Computed values

When an In atom (bonded to 5 O; 2.60 Å from the defect) at interstitial H (charge +1; as a hydroxyl; nearest metals Zn at 2.3 Å, Zn at 2.5 Å, In at 2.6 Å, Zn at 2.9 Å and In at 2.9 Å) in amorphous indium zinc oxide with an atomic In:Zn ratio of 1:1 is calculated with LAK on r2SCAN geometries (remark: such values missed their lab check, which had only other elements; a learned potential made the glass), the C_Q (e²qQ/h) of ¹¹⁵In is -263 MHz.
When CsCl-type RhAl is calculated with rev-vdW-DF2, the ΔHf(298 K), harmonic approximation is -1.067 eV per atom.
When bis(ethylcyclopentadienyl)ruthenium adsorbed on a full inhibitor layer of acetylacetone (enol) (bound by Hacac + OH* → C5H7O2* + H2O; 3.0 per nm²), less one molecule per cell, on hydroxylated monoclinic ZrO₂ (1̄11) surface with a bridging OH density of 4.5 nm⁻² (supercell area of 1.33 nm²) is calculated with r2SCAN+rVV10 (remark: the reference layer relaxed to a lower form), the closest approach of the molecule's Ru to any inhibitor H atom is 2.92 Å, the height of the precursor Ru atom above the topmost heavy atom of the undisturbed layer is 0.3 Å and the sum of the Bader net atomic charges over the adsorbed molecule is 0.02 e.
When HfCl4 adsorbed on bare Ru(0001) (1.01 nm² cell, gas at 10 Pa) is calculated with transition-state theory on r2SCAN+rVV10, the lg θeq for molecular adsorption at 250 °C, with no reactions considered is 0.0.